vdW-DF3-opt2 run on MgScCu2 (P4/mmm) finished: density of states within about 0.2 eV of the Fermi level = 0.560 states/eV per atom, mean Fermi velocity = 5.583 10⁵ m/s